Simulation summary

At the DFT-r2SCAN level, the (100) surface of ZrP (space group Fm-3m) shows a work function of 3.7 eV.
At the DFT-r2SCAN level, a (1 3 0)-oriented orthorhombic TaW<sub>2</sub>CoB<sub>3</sub> surface (space group Cmcm) shows a work function of 4.8 eV.
According to DFT-r2SCAN, a (02-21)-oriented trigonal SrGe<sub>2</sub> surface (space group P-3m1) has a work function of 3.6 eV.
According to DFT-r2SCAN, a (0001)-oriented rhombohedral CoNi<sub>2</sub>Ga<sub>3</sub>Ge surface (space group R-3m) has a work function of 5.0 eV.
According to DFT-r2SCAN, a (10-17)-oriented rhombohedral V<sub>5</sub>Mn<sub>4</sub>Fe surface (space group R-3m) has a work function of 4.2 eV.
According to DFT-r2SCAN, a (1 0 1)-oriented orthorhombic NbPt<sub>2</sub> surface (space group Immm) has a work function of 4.9 eV.
At the DFT-PBEsol level, the (100) surface of Ca3SiO (space group Pm-3m) shows a work function of 1.9 eV.
According to DFT-r2SCAN, a (0 0 1)-oriented monoclinic KIr<sub>2</sub>O<sub>4</sub> surface (space group P2<sub>1</sub>/m) has a work function of 1.1 eV.
At the DFT-r2SCAN level, a (2 0 -3)-oriented monoclinic NiCu<sub>4</sub>Ge surface (space group P2<sub>1</sub>/m) (spin-unpolarized) shows a work function of 4.8 eV.
According to r2SCAN+D4, a (0001)-oriented trigonal SbS surface (space group P-3m1) has a work function of 5.0 eV.
At the DFT-r2SCAN level, a (20-3)-oriented surface of monoclinic Na2TbAu2Te4 (sodium terbium gold telluride) (space group C2/m) shows a work function of 4.7 eV.
At the DFT-r2SCAN level, a (0 1 0)-oriented orthorhombic Mn<sub>2</sub>FeRh<sub>3</sub>PdIn surface (space group Pmn2<sub>1</sub>) shows a work function of 4.5 eV.
At the DFT-r2SCAN level, a (2 1 0)-oriented A15 Zr<sub>3</sub>Sn surface (space group Pm-3n) shows a work function of 3.8 eV.
According to DFT (LDA), a (1 1 1)-oriented orthorhombic La<sub>2</sub>NiP surface (space group Cmcm) (spin-unpolarized) has a work function of 3.2 eV.
According to DFT-r2SCAN, a (0 0 1)-oriented tetragonal ZrSnSe surface (space group P4/nmm) has a work function of 4.6 eV.
At the DFT-r2SCAN level, a (2 1 0)-oriented orthorhombic TaIr<sub>2</sub> surface (space group Pnma) shows a work function of 5.0 eV.
According to DFT-PBEsol, a (1 1 2)-oriented triclinic Lu<sub>4</sub>Sc<sub>11</sub>O<sub>21</sub> surface (space group P-1) has a work function of 2.8 eV.
According to r2SCAN+rVV10, a (1 0 3)-oriented tetragonal BaY<sub>2</sub>O<sub>2</sub> surface (space group I4/mmm) has a work function of 2.8 eV.
At the r2SCAN+rVV10 level, a (0 0 1)-oriented orthorhombic LaCu<sub>3</sub> surface (space group Pmma) shows a work function of 2.9 eV.
At the DFT-r2SCAN level, a (11-28)-oriented hexagonal Ho<sub>2</sub>ScHfB<sub>8</sub> surface (space group P6/mmm) shows a work function of 3.4 eV.
At the DFT-r2SCAN level, a (1 0 0)-oriented tetragonal Ba<sub>5</sub>O<sub>4</sub> surface (space group I4/m) shows a work function of 2.3 eV.
At the DFT-PBEsol level, the (102) surface of ReFeB4 (space group Pmma) shows a work function of 5.1 eV.
According to DFT-r2SCAN, a (0001)-oriented rhombohedral NaHf<sub>2</sub>TaN<sub>4</sub> surface (space group R-3m) has a work function of 2.3 eV.
At the DFT-r2SCAN level, a (1 1 0)-oriented tetragonal Ni<sub>2</sub>Pt<sub>2</sub>Zn<sub>3</sub>Ge surface (space group P4/mmm) (spin-unpolarized) shows a work function of 4.8 eV.
At the DFT-r2SCAN level, a (11-21)-oriented trigonal Fe<sub>12</sub>CN<sub>2</sub> surface (space group P312) shows a work function of 4.8 eV.
At the DFT-r2SCAN level, a (2 1 0)-oriented orthorhombic TaPt<sub>2</sub> surface (space group Pnma) shows a work function of 5.1 eV.
According to DFT-r2SCAN, a (1 5 0)-oriented orthorhombic ScGe<sub>2</sub> surface (space group Cmcm) has a work function of 4.3 eV.
According to r2SCAN+D4, a (0 0 1)-oriented monoclinic LaBiSe<sub>3</sub> surface (space group P2<sub>1</sub>/m) has a work function of 3.5 eV.
At the r2SCAN+rVV10 level, a (0 1 1)-oriented orthorhombic NiIrSn<sub>2</sub> surface (space group Pnnm) (spin-unpolarized) shows a work function of 4.4 eV.
At the DFT-r2SCAN level, a (1 1 1)-oriented orthorhombic HfNbBC surface (space group Cmcm) shows a work function of 3.9 eV.
According to DFT-r2SCAN, a (0001)-oriented trigonal LiSc<sub>2</sub>Hf<sub>4</sub>Hg<sub>2</sub>B<sub>12</sub> surface (space group P-3m1) has a work function of 4.3 eV.
According to DFT-r2SCAN, a (11-20)-oriented hexagonal ThGe surface (space group P6<sub>3</sub>/mmc) has a work function of 3.4 eV.